Simulation summary

Formula & Space group & System & Theory & Remark & Result \\
\hline
CrMn$_{2}$Ni & Fm$\bar{3}$m, No. 225 & - & OFR2 & doubtful & magnetization M 1.25 μ_B/atom \\
BaIn$_{2}$Ga$_{2}$ & I4/mmm, No. 139 & under biaxial strain of +2.4% in the (110) plane & OFR2 & - & density of states within about 0.2 eV of the Fermi energy 0.257 states/eV per atom; energy difference ΔE with respect to the unstrained lattice 9.078 meV per atom; half-trace of the in-plane stress tensor (compression negative) 2.166 GPa \\
Bi2Sb2SSeTe4 & Cm, No. 8 & -2% uniaxial strain along [001] & DD-r²SCANH & - & calculated band gap 0.72 eV \\
HfZr$_{2}$C & Cmmm, No. 65 & - & LAK & - & density of states within about 0.2 eV of the Fermi energy 0.511 states/eV per atom; Fermi-surface average of v$_{F}$ 4.338 10⁵ m/s \\
ZnCd$_{4}$S$_{2}$Se$_{3}$ & Imm2, No. 44 & - & DFT (LDA) & - & calculated band gap 0.60 eV \\
Mg$_{2}$Cd$_{3}$S$_{5}$ & R3m, No. 160 & under biaxial strain of +1.5% in the (0001) plane & DFT (r2SCAN) & - & atomic volume 24.7 Å^3/atom \\
Cu$_{5}$In & C2/m, No. 12 & under biaxial strain of +1.5% in the (001) plane & PET-OMat-S (machine-learned potential) & - & frequency of the lowest Γ-point optical mode (negative values denote imaginary frequencies) 75.10 cm^-1 \\
Fe3Ge & Pm-3m & +0.8% biaxial strain in the (001) plane & SevenNet-l3i5 (machine-learned potential) & - & frequency of the lowest Γ-point optical mode (negative values denote imaginary frequencies) 117.1 cm^-1 \\
KAuH$_{2}$ & R$\bar{3}$m, No. 166 & - & PET-MAD-S 1.6 (machine-learned potential) & doubtful: it relaxed to a cell whose proportions differ from the given one's by over 8% & modulus of rigidity (Hill average) 6.16 GPa; polycrystalline Young's modulus (Hill) 16.01 GPa; c$_{11}$ 24.65 GPa; c$_{12}$ 4.35 GPa; c$_{13}$ 11.42 GPa; c$_{33}$ 16.58 GPa \\
MgZn$_{2}$Se$_{3}$ & P6$_{3}$mc, No. 186 & - & ωB97X & - & calculated min. direct gap 7.057 eV \\
La$_{4}$Se$_{3}$SCl$_{4}$ & Pm, No. 6 & under biaxial strain of -1.2% in the (001) plane & hybrid DFT (HSE06) & - & calculated min. direct gap 2.214 eV \\
VAg3 & Pm-3m & - & SevenNet-l3i5 (machine-learned potential) & without LO-TO splitting & maximum zone-center phonon frequency (no LO-TO splitting) 159 cm^-1 \\
InGa$_{2}$AlAs$_{4}$ & P$\bar{4}$2m, No. 111 & - & DFT (r2SCAN) & - & atomic volume 24.1 Å^3/atom \\
ZnInAsTe & R3m, No. 160 & - & N12-SX & - & calculated band gap 0.97 eV \\
γ-TiAl & P4/mmm, No. 123 & - & AM05 & - & density of states within about 0.2 eV of the Fermi energy 0.918 states/eV per atom; Fermi-surface average of v$_{F}$ 3.641 10⁵ m/s \\
LuAuTe2 & R-3m, No. 166 & on the lattice of ScAuTe2 & hybrid DFT (HSE06) & - & mean distance to the closest neighbouring atom 2.628 Å; average Lu-site bond length (6 nearest neighbors) 2.956 Å \\
MgZrN$_{2}$ & R$\bar{3}$m, No. 166 & under biaxial strain of +1% in the (0001) plane & DFT (r2SCAN) & - & energy difference ΔE with respect to the unstrained lattice 3.504 meV per atom; half-trace of the in-plane stress tensor (compression negative) 5.065 GPa \\
LaAgInGa$_{2}$ & C2, No. 5 & - & hybrid DFT (HSE06) & - & density of states within about 0.4 eV of the Fermi energy 0.233 states/eV per atom \\
TiTaMoRu & P4mm, No. 99 & - & DFT-PBEsol & - & B$_{0}$ 233 GPa \\
Ir2GaAl & P4/mmm & - & MACE-MPA-0 (machine-learned potential) & without LO-TO splitting & maximum zone-center phonon frequency (no LO-TO splitting) 337 cm^-1 \\
Cs$_{2}$NaFeCl$_{6}$ double perovskite & - & shear strain of +0.75% between the [001] and [110] directions & DFT (r2SCAN) & - & magnetization M 0.50 μ_B/atom \\
Mo$_{2}$Nb$_{2}$CN$_{3}$ & Pmm2, No. 25 & - & DFT (r2SCAN) & - & calculated density 8.525 g/cc; mean distance to the closest neighbouring atom 2.201 Å; a 2.841 Å; b-axis length 2.924 Å; c 10.12 Å; average Mo-site bond length (6 nearest neighbors) 2.198 Å \\
Mg$_{3}$S$_{2}$Se & R3m, No. 160 & - & DFT-PBEsol & - & atomic volume 23.7 Å^3/atom \\
NiCoO$_{2}$ & R$\bar{3}$m, No. 166 & using the PtCoO$_{2}$ cell parameters & DFT-PBEsol & - & density of states within about 0.2 eV of the Fermi energy 0.917 states/eV per atom; Fermi-surface average of v$_{F}$ 1.507 10⁵ m/s; DOS spin polarization near E$_{F}$ -10.45 %; highest spin magnetic moment among all atomic sites 0.552 μ_B \\